Simulation summary

CdHgZn₂Te₄ (Cm) (biaxial ε∥ = +0.5%, (001) plane) was studied in HSE06@PBE, where its calculated direct gap Eg,dir equals 1.054 eV.

Within DFT (LDA), PdNi₂ (P3̄m1) (biaxial ε∥ = +1.5%, (0001) plane) is found to have a net spin moment of 0.53 μB per atom.

In₄Ga₂P₃As₃ (P4̄m2) was studied in SG4, where its calculated direct gap Eg,dir equals 0.302 eV.

Within DFT (r2SCAN), CrAl₄ (I4/m) (remark: doubtful: it relaxed to a cell whose proportions differ from the given one's by over 8%; without LO-TO splitting) is found to have a top zone-centre optical mode of 348 1/cm.